Computed values

single Pt adatom on Pt(111) under 3% biaxial tensile strain | DFT-PBEsol | nearest Pt neighbor distance in the transition-state geometry of the most favorable hop 2.47 angstrom | height above the topmost atom of the clean surface at the saddle point of the lowest-barrier hop 1.75 angstrom | QTAIM (Bader) charge at the saddle point of the lowest-barrier hop -0.06 e | abs(ms) of the adatom from Hirshfeld partitioning, saddle point of the lowest-barrier hop 0.00 μB